Calculated properties

DFT-HSE06 predicts that the point defect W$_{\mathrm{Zr}}$ in monoclinic ZrO$_{2}$ (space group P2$_{1}$/c) (remark: spin-orbit coupling matters here, and is left out; less sure for a partly filled d or f shell; the host's gap may be too narrow) has a (+/2+) double donor level above the valence band of 2.97 eV, a (+/2+) double donor level below the conduction band of 2.30 eV, a (0/+) donor level above the valence band of 3.55 eV, a (0/+) donor level below the conduction band of 1.71 eV, a (−/0) acceptor level above the valence band of 5.15 eV and a (−/0) acceptor level below the conduction band of 0.12 eV.

DFT-HSE06 predicts that Li adsorbed on free-standing single-layer h-BN (remark: such values missed their lab check) has a (0/+) donor level above the valence band of 3.16 eV and a vacuum-aligned ε(+1/0) of -3.41 eV.

r²SCAN with HSE06 band edges predicts that a substitutional vanadium dopant in diamond cubic Si (space group Fd$\bar{3}$m) (remark: not converged with the cell's size; less sure for a partly filled d or f shell; this method missed its lab check) has a (−/0) acceptor level above the valence band of 0.53 eV and a (−/0) acceptor level below the conduction band of 0.61 eV.

r²SCAN+rVV10 predicts that tungsten adatom on a free-standing trigonal-prismatic (2H) MoSe$_{2}$ monolayer (remark: the same atoms are lower as another defect; such values missed their lab check) has a (−/0) acceptor level above the valence band of 1.33 eV, a (−/0) acceptor level below the conduction band of 0.24 eV and a vacuum-aligned ε(0/-1) of -4.25 eV.

r²SCAN+rVV10 gives free-standing 1T-SnS$_{2}$ monolayer with Cd at the Sn site (remark: such values missed their lab check) a (0/+) donor level above the valence band of 0.45 eV, a (0/+) donor level below the conduction band of 1.51 eV, a vacuum-aligned ε(+1/0) of -6.67 eV, a (2−/0) transition level above the valence band of 1.38 eV, a (2−/0) transition level below the conduction band of 0.57 eV and a vacuum-aligned ε(0/-2) of -5.73 eV.

DD-RSH-CAM predicts that the point defect Ir$_{\mathrm{Ga}}$ in ZnInGaO$_{4}$ (space group R3m) (remark: spin-orbit coupling matters here, and is left out; less sure for a partly filled d or f shell; the carriers may be the host's own; a charge may not be stable; the host's gap may be too wide) has a (2+/3+) triple donor level above the valence band of 0.64 eV and a (2+/3+) triple donor level below the conduction band of 3.82 eV.

DFT-HSE06 predicts that W vacancy (V_W) in an unsupported 2H-WTe$_{2}$ monolayer (remark: such values missed their lab check) has a (0/+) donor level above the valence band of 0.16 eV, a (0/+) donor level below the conduction band of 1.36 eV, a vacuum-aligned ε(+1/0) of -4.83 eV, a (−/0) acceptor level above the valence band of 0.85 eV, a (−/0) acceptor level below the conduction band of 0.68 eV and a vacuum-aligned ε(0/-1) of -4.15 eV.

r²SCAN with HSE06 band edges gives the point defect C$_{\mathrm{Ti}}$ in anatase TiO$_{2}$ (space group I4$_{1}$/amd) (remark: the carriers may be the host's own; a charge may not be stable; the host's gap is unsure; the carriers probably lie mostly on the host's atoms) a (3+/4+) transition level above the valence band of 0.75 eV and a (3+/4+) transition level below the conduction band of 2.89 eV.

r²SCAN with HSE06 band edges gives the point defect Nb$_{\mathrm{Si}}$ in zinc-blende GeSi (space group F$\bar{4}$3m) (remark: less sure for a partly filled d or f shell; a charge may not be stable) a (0/+) donor level above the valence band of 0.11 eV and a (0/+) donor level below the conduction band of 0.99 eV.

r²SCAN with HSE06 band edges predicts that the point defect Si$_{\mathrm{O}}$ in tetragonal perovskite PbTiO$_{3}$ (at the 1b Wyckoff position with 1 Ti nearest neighbours, average distance 1.76 Å) (remark: a charge may not be stable; a lower state may be missing; the host's gap is unsure) has a (2−/2+) transition level above the valence band of 2.36 eV and a (2−/2+) transition level below the conduction band of 0.70 eV.

dielectric-dependent range-separated hybrid r²SCAN gives In_Te in free-standing monolayer 2H-MoTe$_{2}$ (remark: such values missed their lab check) a (0/+) donor level above the valence band of 0.38 eV, a (0/+) donor level below the conduction band of 1.52 eV, a vacuum-aligned ε(+1/0) of -5.02 eV, a (−/0) acceptor level above the valence band of 1.28 eV, a (−/0) acceptor level below the conduction band of 0.62 eV and a vacuum-aligned ε(0/-1) of -4.12 eV.

HISS gives the point defect Te$_{\mathrm{O}}$ in β-Ga$_{2}$O$_{3}$ (3-coordinate O site, mean O–Ga bond length 1.91 Å, spin-only moments 1 μB (charge +5) and 0 μB (charge +4)) (remark: it has rearranged away from the named sites; one charge is never the lowest (negative U); the same atoms are lower as another defect; an unsure charge correction; this method missed its lab check) a (4+/5+) transition level above the valence band of 1.56 eV and a (4+/5+) transition level below the conduction band of 3.83 eV.

DFT-r2SCAN gives the point defect Pt$_{\mathrm{Ga}}$ in CuAu-type InGaAs$_{2}$ (total magnetization (μB): 0 for q = +1, 1 for q = 0) (remark: the spin is unsure; this method missed its lab check) a (0/+) donor level above the valence band of 0.10 eV and a (0/+) donor level below the conduction band of 0.20 eV.

r²SCAN+rVV10 predicts that a vacancy of Se beside a vacancy of Se across the layer in free-standing monolayer SnSe (puckered) (remark: one charge is never the lowest in HSE06 (negative U); such values missed their lab check) has a (0/+) donor level above the valence band of 0.23 eV, a (0/+) donor level below the conduction band of 1.15 eV and a vacuum-aligned ε(+1/0) of -4.42 eV.

r²SCAN with HSE06 band edges predicts that the point defect Ir$_{\mathrm{Al}}$ in wurtzite AlN (space group P6$_{3}$mc) (remark: spin-orbit coupling matters here, and is left out; less sure for a partly filled d or f shell; an unsure finite-size correction; the host's gap may be too narrow) has a (3−/2−) triple acceptor level above the valence band of 5.15 eV and a (3−/2−) triple acceptor level below the conduction band of 0.45 eV.

DFT-HSE06 predicts that free-standing 2H-WS$_{2}$ monolayer with an Fe interstitial inside the layer (remark: the same atoms are lower as another defect; such values missed their lab check) has a (+/2+) double donor level above the valence band of -0.40 eV, a (+/2+) double donor level below the conduction band of 2.76 eV, a vacuum-aligned ε(+2/+1) of -6.51 eV, a (−/+) transition level above the valence band of 1.41 eV, a (−/+) transition level below the conduction band of 0.95 eV and a vacuum-aligned ε(+1/-1) of -4.71 eV.